r2SCAN predicts that a Si vacancy with added 2 H near the interface of HfO2 on Si(001) (3.1 Å into the Si from interface 1, the upper (001) face of Si against HfO2) (remark: one site in one model; includes a wider rearrangement of the stack; its rebonding leaves an atom further out short of a bond; not checked against measurements) has an E_b(2 H), free-atom reference, positive if bound, E_F at E_V(Si) of 5.17 eV and an energy gained on binding 2 isolated hydrogen atoms, Fermi level at mid-gap of Si of 5.92 eV.
HSE06+D3(BJ) predicts that an S vacancy with added 2 H near the interface of amorphous HfO2 on monolayer MoS2 (1.5 Å into the monolayer MoS2 from interface 1) (remark: one site in one model; the passivant doesn't stay bonded at the defect; its depth differs with its charge; not checked against measurements) has a binding energy (positive if bound) relative to 2 free H atoms (Fermi level at the VBM of monolayer MoS2) of 9.25 eV and a binding energy (positive if bound) relative to 2 free H atoms (Fermi level at mid-gap of monolayer MoS2) of 7.31 eV.
HISS gives an interfacial As-vacancy–2H complex at the Al2O3/In0.5Ga0.5As(001) interface with As termination (1.1 Å below the upper Al2O3/As-terminated In0.5Ga0.5As(001) interface (interface 1), in the In0.5Ga0.5As) (remark: one site in one model; not checked against measurements) a passivation energy gain relative to 2 free H atoms (positive = bound), for charge +1 both with and without the added atoms of 5.15 eV, a passivation energy gain relative to 2 free H atoms (positive = bound), for charge 0 both with and without the added atoms of 5.17 eV, a passivation energy gain relative to 2 free H atoms (positive = bound), for charge -1 both with and without the added atoms of 5.60 eV, an energy released on binding 2 free H atoms, E_F = E_VBM of In0.5Ga0.5As of 4.38 eV, an E_b relative to 2 isolated H atoms (E_b > 0 if bound), E_F at midgap of In0.5Ga0.5As of 5.15 eV and a binding energy relative to 2 free H atoms (positive if bound), Fermi level at the CBM of In0.5Ga0.5As of 5.15 eV.
r2SCAN predicts that oxygen vacancy with 2 incorporated hydrogen atoms near the interface of amorphous HfO2 on amorphous Al2O3 (d_int = 0.1 Å (in a-Al2O3, from interface #1)) (remark: one site in one model; a lower structure may be missing; the passivant doesn't stay bonded at the defect; includes a wider rearrangement of the stack; not checked against measurements) has a binding energy of 2 H relative to free atoms (positive = bound), with the Fermi level at the valence band maximum of amorphous HfO2 of 9.18 eV and a total binding energy with respect to 2 isolated H atoms (positive = stable), Fermi level at the middle of the a-HfO2 band gap of 4.74 eV.